{"formula": "BaAg5Se4", "sg": "Immm, #71", "xc": "r²SCAN+rVV10", "volume [Å³/atom]": 24.2}